Crystal & Symmetry & Functional & Volume [Å³/atom] \\
\hline
Ca$_{2}$AgAu$_{2}$ & Immm, orthorhombic & r2SCAN meta-GGA & 23.4 \\